DFT results

formula; space group; system; theory; remark; result
an adlayer of atomic F on Si-terminated MnP-type RhSi(011) (axes b < a < c); -; 1.58 nm² cell; rev-vdW-DF2; "the surface itself rearranges; lies above a mixture of thinner and denser layers in rev-vdW-DF2; may be far too high, as forms that rebuild the surface were set aside"; "WF at 10.1 per nm² 6.81 eV; Bader net charge per adsorbed species (mean) at 10.1/nm² -0.84 e"
wurtzite BeO; P6₃mc, No. 186; substitutional B impurity at the Be site (B_Be), in its lowest form at each charge; DD-r2SCAN; not checked against measurements; "min eig(Pij), elastic dipole tensor, q = -1, EF − E_VBM = 0 (positive for expansion) 1.4 eV; intermediate principal value of the elastic dipole tensor (positive = expansive) for charge state -1, Fermi level at the VBM 4.8 eV; largest principal value of the elastic dipole tensor in charge state -1 with the Fermi level at the VBM (positive for lattice expansion) 17.6 eV"
gas-phase formation of TaHF₄ and SiH₃SiH₂F from TaF₅ and Si₂H₆ via ligand exchange; -; -; ωB97X-D3(BJ); -; "internuclear separation of the reacting Ta–F bond in the first reactant 1.85 Å; Ta–F Mayer bond order in the first reactant (reacting bond) 1.07; first reactant's Hirshfeld charge on tantalum 1.04 e; r(Si-H) for the reacting bond of reactant 2 1.49 Å; Mayer bond order (MBO) of the reactive Si–H bond in the second reactant 0.95; Hirshfeld charge of the reacting Si atom in the second reactant 0.2 e"
wurtzite-structure GaN with an overall cation-site Sc fraction of 50% and the dopants placed only in every other basal plane; -; stress-free, Ga24Sc24N48 cell; r2SCAN; not checked against measurements; kt^2 8.6 %
α-quartz SiO₂; P3₂21, No. 154; substitutional Sn impurity at the Si site (Sn_Si), charge -1, spin 1/2, about C1 symmetry, nucleus: O with 1 Si at 1.59 Å and 1 Sn at 2.03 Å, 2.03 Å from the atom with the most spin; HSE06; a lower, rearranged state exists; "smallest-magnitude principal value of the ¹⁷O hyperfine tensor -94.5 MHz; ¹⁷O principal hyperfine coupling constant (middle by magnitude) -94.9 MHz; largest-magnitude principal value of the ¹⁷O hyperfine tensor -181 MHz; core contribution to the ¹⁷O Fermi contact term 22.5 MHz"
gas-phase reaction SiPh(OMe)3 + H2O → SiPh(OH)(OMe)2 + MeOH; -; -; PBE0-D3(BJ); "not checked against measurements; the barrier from the reactants' complex may be much higher"; "ΔH‡ (298 K), one step, relative to separated reactants 87.7 kJ mol⁻¹; activation entropy ΔS‡ at 298 K and 1 bar, elementary step, referenced to the isolated reactants -178 J/(mol K)"
a free-standing (112) film of 8 cation layers cut from tetragonal (P42/nmc) ZrO2; -; indexed on a 3.6 × 3.6 × 5.2 Å cell, at -3% biaxial strain, bare; HSE06 on r2SCAN+rVV10 geometries; "not checked against measurements; it may have no barrier to the lower form; only metastable"; "E_surf (mean of both faces, relative to the equally strained crystal) 1.50 J/m²; relative energy (unstrained monoclinic P21/c bulk taken as zero) 558.1 meV per cation; abs(E_vac(top face) − E_vac(bottom face)) 0.00 eV"
electron-induced cleavage of a free Ge(OH)₂ molecule into neutral Ge(OH), the OH⁺ fragment ion and 2 outgoing electrons; -; -; r2SCAN-D4//ωB97X-D3(BJ); not checked against measurements; thermodynamic threshold energy at 0 K 17.45 eV